First-principles data

Hg3TiO2F6 (R-3m) was studied in r2SCAN+rVV10, where its valence-band separation Ev1 − Ev2 equals 1.05 eV.
HfFe4Al8 (I4/mmm) was studied in r²SCAN, where its formation enthalpy equals -0.35 eV atom⁻¹.
NiScInTe3 (Cmcm) was studied in r2SCAN+rVV10, where its N(EF) with SOC equals 0.47 per eV per atom.
Within r2SCAN+U+rVV10, MnI2 (P-3m1) is found to have a hole eff. mass (ab plane) of 1.3 m_0.
EuCrH5 (Pnma) was studied in r²SCAN, where its electronic density of states at the Fermi level N(EF) equals 0.10 per eV per atom.
Within r²SCAN, Ta2Ni2Ru (P4/mbm) is found to have a product of resistivity and electron mean free path along the least favourable axis of 18.4 ×10⁻¹⁶ Ω m².
Pb2OF2 (P42/nmc) was studied in r²SCAN, where its hole eff. mass (ab plane) equals 3.9 m_0 and its m*h,∥c equals 13 m_0.
Within r²SCAN, SrMgPt2Zn2 (P-3m1) is found to have a product of resistivity and electron mean free path along the least favourable axis of 26.8 ×10⁻¹⁶ Ω m².
TiPtGa2 (Cmcm) was studied in r²SCAN, where its reflectance at 450 nm equals 50 %, its reflectance at 550 nm equals 53 %, its reflectance at 633 nm equals 52 % and its reflectance at 650 nm equals 52 %.
Within r2SCAN+rVV10, Rb2KYCl6 (P21/c) is found to have a formation enthalpy of -2.51 eV atom⁻¹.
Within r2SCAN+rVV10, VSiTe (P4/nmm) is found to have a wavelength of the dip in reflectivity of 420 nm and a reflectance at the dip of 41 %.
Within r²SCAN, Hf6RhBi2 (P-62m) is found to have a N(EF) with SOC of 0.52 per eV per atom.
NaSr3MoO6 (C2/c) was studied in r2SCAN+U, where its μ_Mo equals 0.53 Bohr magnetons.
RaGdMn2O5 (P4/mmm) was studied in r2SCAN+U, where its formation enthalpy equals -2.76 eV atom⁻¹.
CsPbNiF6 (P312) was studied in r2SCAN+U, where its valence-band separation Ev1 − Ev2 within the VBM spin channel equals 1.22 eV.
ScHfGe (P4/nmm) was studied in r²SCAN, where its n(Ge 4p) per atom summed over filled states equals 3.4 and its normalized first moment of the occupied Ge 4p projected density of states about EF equals -2.56 eV.
VCrB2 (Amm2) was studied in r²SCAN, where its shear modulus equals 237 GPa, its Young's modulus E equals 564 GPa, its ν equals 0.19, its density ρ equals 6.03 g/cc, its bulk modulus equals 303 GPa and its Ranganathan–Ostoja-Starzewski anisotropy index equals 0.11.
Yb2GaAsO6 (C2/m) was studied in r²SCAN, where its formation enthalpy equals -2.37 eV atom⁻¹.
Within r²SCAN, AuCrGeSe3 (Cmcm) is found to have an electron density-of-states effective mass of 4.4 m_0, an effective density of states in the conduction band at 300 K of 2.3e+20 cm^-3, a CB1–CB2 separation within the CBM spin channel of 0.00 eV, an effective mass (holes) of 0.80 m_0, a density-of-states mass md* for holes of 0.83 m_0 and an effective density of states for holes at T = 300 K of 1.9e+19 cm^-3.
BaSrMgAsP (Cmc21) was studied in r2SCAN+rVV10, where its NN Mg–As separation equals 2.67 Å, its NN Mg–P separation equals 2.71 Å, its NN Sr–As separation equals 3.05 Å and its NN Ba–As separation equals 3.26 Å.
Within HSE06, CePaN2Se (I4mm) is found to have a calculated band gap of 1.37 eV.
Within r²SCAN, La2Ir3PtGa4 (P-4m2) is found to have a n(La 5d) per atom summed over filled states of 2.0, a normalized first moment of the occupied La 5d projected density of states about EF of -3.03 eV, a n(La 4f) per atom summed over filled states of 0.2, a normalized first moment of the occupied La 4f projected density of states about EF of -2.07 eV, a n(Ir 5d) per atom summed over filled states of 8.1 and a normalized first moment of the occupied Ir 5d projected density of states about EF of -2.67 eV.
Within r²SCAN, LiYAsH (P4/nmm) is found to have an electric field gradient Vzz at Li of -0.063 ×10²¹ V/m², an EFG asymmetry parameter η at the Li site of 0.00, an absolute value of eQV_zz/h at the lithium nucleus of 0.061 MHz, a frequency of the uppermost Li NQR line of 0.031 MHz, an electric field gradient Vzz at Y of 5.73 ×10²¹ V/m² and an EFG asymmetry parameter η at the Y site of 0.00.
Within r2SCAN+U, Ag3CrF7 (Cmmm) is found to have a saturation magnetization of 0.15 T and a Fermi-level spin polarization of 100 %.
Within r²SCAN, Y3NS2 (P-3m1) is found to have an electric field gradient Vzz at N of -0.30 ×10²¹ V/m², an EFG asymmetry parameter η at the N site of 0.00, an absolute value of eQV_zz/h at the nitrogen nucleus of 0.146 MHz, a frequency of the uppermost N NQR line of 0.110 MHz, an electric field gradient Vzz at S of 1.54 ×10²¹ V/m² and an EFG asymmetry parameter η at the S site of 0.00.
La2MnScS6 (P21/c) was studied in r²SCAN, where its absolute value of eQV_zz/h at the manganese nucleus equals 16.2 MHz, its frequency of the uppermost Mn NQR line equals 4.36 MHz, its electric field gradient Vzz at Sc equals -3.79 ×10²¹ V/m², its EFG asymmetry parameter η at the Sc site equals 0.97, its absolute value of eQV_zz/h at the scandium nucleus equals 20.1 MHz and its frequency of the uppermost Sc NQR line equals 3.88 MHz.
Sr4Ru3O10 (I4/mmm) was studied in r²SCAN, where its formation enthalpy equals -2.17 eV atom⁻¹.
Within r²SCAN, Nb5Mo4Au (P4/mmm) is found to have a 4d-projected local density of states at the Fermi level per eV per niobium atom of 0.91, a 4d-projected local density of states at the Fermi level per eV per molybdenum atom of 0.63 and a 5d-projected local density of states at the Fermi level per eV per gold atom of 0.35.
MgCu2Al (Fm-3m) was studied in r²SCAN, where its mean Mg Bader volume equals 5.2 Å3, its mean Cu Bader volume equals 19.3 Å3 and its mean Al Bader volume equals 11.4 Å3.
Within r2SCAN+rVV10, YIn2GaBr6 (R3) is found to have a n(Y 4d) per atom summed over filled states of 1.7, a n(In 5s) per atom summed over filled states of 2.0, an occupied In 5s band center relative to the valence band maximum of -2.31 eV, a n(In 5p) per atom summed over filled states of 0.8, a n(Ga 4s) per atom summed over filled states of 1.9 and an occupied Ga 4s band center relative to the valence band maximum of -3.03 eV.
Ba2Ir3Al9 (Cmcm) was studied in r²SCAN, where its n(Ba 5p) per atom summed over filled states equals 5.9, its normalized first moment of the occupied Ba 5p projected density of states about EF equals -13.14 eV, its n(Ir 5d) per atom summed over filled states equals 8.2, its normalized first moment of the occupied Ir 5d projected density of states about EF equals -2.89 eV, its n(Al 3p) per atom summed over filled states equals 2.3 and its normalized first moment of the occupied Al 3p projected density of states about EF equals -3.46 eV.
HfMnCu4 (F-43m) was studied in r²SCAN, where its magnetic moment equals 0.67 μB per atom.